Computed values

crystal & system & method & chlorine–hafnium bond length [angstrom] & height z (z = 0 at the top heavy atom of the adsorbate-free surface) [angstrom] \\
\hline
Si(100)(2×1) with 0.5 ML NH$_2$ and 0.5 ML H paired on each dimer, with NH$_2$ confined to one side of the row & Cl atom (bonded to Hf; one of 4 alike) of intact adsorbed HfCl4, adsorbed at a surface density of 0.85 × 10¹⁴ per cm² & r2SCAN+rVV10 & 2.36 & 3.0 \\